DFT results

r²SCAN+rVV10 predicts that a 2D slab of orthorhombic GeScSe3 [Cmc2_1, No. 36] (2L) has a cleavage energy of 0.28 J/m². LDA predicts that a neutral C interstitial in YGe [C2/c] (32-atom cell, Ge-rich) (remark: doubtful: it includes the strain energy of another functional's geometry) has a formation energy of 1.87 eV. HSE06 predicts that a neutral gold vacancy in monoclinic AuCrSe4 [P2/m, No. 10] (24-atom supercell, elemental reference states) (remark: doubtful: it includes the strain energy of another functional's geometry) has a formation energy of 1.79 eV. HSE06 gives a neutral rhodium vacancy in cubic RhScZn4 [F-43m, No. 216] (24-atom supercell, elemental reference states) (remark: doubtful: it includes the strain energy of another functional's geometry) a formation energy of 4.14 eV. PBEsol predicts that mercury incorporated on the silver sublattice (next to 4 Ag and 8 Pd) in monoclinic Ag3CuPd4 [C2/m, No. 12] (1 of 12 replaced) has a substitution energy of -0.42 eV. PBEsol predicts that hexagonal Al3CuY2 (10-10) [P6_3/mmc, No. 194] (4.8 Å slab) has a work function of 3.23 eV. PET-OMAD-S (machine-learned potential) gives orthorhombic TaTiW4 [Cmmm, No. 65] a volume of 16.0 Å³ per atom. HSE06 gives a neutral indium vacancy (site 4 of 6) in monoclinic AlGaIn6N8 [Cm, No. 8] (supercell of 32 atoms) a calculated widest gap near the Fermi level of 0.954 eV, a calculated gap between filled and empty levels of 0.954 eV, a net spin moment of the cell of 3 μB and a largest spin moment on one atom of 0.747 μB. r²SCAN gives silver incorporated on the mercury sublattice (site 2 of 5) in trigonal Hg5S6Zn [P3m1, No. 156] (1 of 20 replaced) (remark: doubtful: the moment doesn't fit the electron count, so bands are partly filled on this k-mesh) a calculated gap between filled and empty levels of 0.000 eV. r²SCAN+SOC gives orthorhombic Au5Pd4 (0 1 0) [Immm, No. 71] (8.5 Å slab) a calculated band gap of 0.00 eV. SevenNet-l3i5 (machine-learned potential) predicts that neutral fluorine at an interstitial site in monoclinic As3Ga2In2P [Pm, No. 6] (32-atom supercell, elemental reference states) has a formation energy of -2.47 eV. PBEsol gives a neutral niobium vacancy in orthorhombic LiNb2O4 [Pnnm, No. 58] (supercell of 28 atoms) a mean outward shift of the defect site's first shell of neighbours of 0.108 Å and a largest shift of a host atom of 1.762 Å. r²SCAN+D3(BJ)-ATM gives mercury incorporated on the zinc sublattice in monoclinic C2O4Zn [P2_1/c, No. 14] (1 of 6 replaced) a substitution energy of 2.96 eV. r²SCAN predicts that Pb5SSe2Te2 [Immm] has a mean electron effective mass of 0.18 electron masses. MACE-MPA-0 (machine-learned potential) predicts that tetragonal AlMn4Zn3 [I4/mmm, No. 139] has a bulk modulus of 113 GPa. r²SCAN+SOC gives tetragonal Sc3Sn2Zr [P-4m2, No. 115] (remark: doubtful: the average over energy may be far from the value at the Fermi level itself, and can even change the other way) a density of states within about 0.4 eV of the Fermi level of 0.737 states/eV per atom. PET-OMat-S (machine-learned potential) gives tetragonal Co4Fe4Ni5 [I4/m, No. 87] a volume of 11.1 Å³ per atom. r²SCAN+SOC predicts that hexagonal InNSc2 (10-10) [P6_3/mmc, No. 194] (14.0 Å slab) (remark: doubtful: it includes the strain energy of another functional's geometry) has a surface energy of 1.76 J/m². SOGGA gives niobium incorporated on the tin sublattice in trigonal Ba3MnO9Sn2 [P-3m1, No. 164] (1 of 4 replaced) a calculated widest gap near the Fermi level of 0.703 eV and a calculated gap between filled and empty levels of 0.000 eV. r²SCAN predicts that orthorhombic Ge2LaNi (0 0 1) [Cmcm, No. 63] (6.3 Å slab) has a surface energy of 1.21 J/m². HISS gives Al substituting for Au in Au3Cu [Pm-3m] (1 in 24) a density of states within about 0.4 eV of the Fermi level of 0.240 states/eV per atom. r²SCAN predicts that germanium incorporated on the silicon sublattice in orthorhombic HfSiW [Pnma, No. 62] (1 of 8 replaced) has a density of states within about 0.4 eV of the Fermi level of 0.367 states/eV per atom. PBEsol gives rhombohedral Cu2Ni3Ru2 (11-20) [R3m, No. 160] (5.2 Å slab) a surface energy of 2.57 J/m². Stillinger-Weber (force field) predicts that orthorhombic Cd4S7Zn3 [Imm2, No. 44] has a bulk modulus of 71 GPa.